Simulation summary

low-density amorphous InGaZnO4 (5.53 g/cm³), Zn atom (bonded to 4 O; 3.12 Å from the defect) at interstitial H (charge +1; as a hydroxyl; nearest metals Ga at 2.4 Å, Ga at 2.6 Å, Zn at 2.6 Å, Zn at 2.9 Å and Ga at 3.0 Å) | r2SCAN (remark: not checked against measurements; a learned potential made the glass; without the cell's charged background, about 0.2 eV higher per unit of positive charge; with the core hole its sign may differ) | initial-state Zn 1s binding-energy shift (relative to its element's mean in the defect-free film) 0.21 eV | initial-state Zn 1s binding-energy shift (relative to the same atom without the defect) -0.04 eV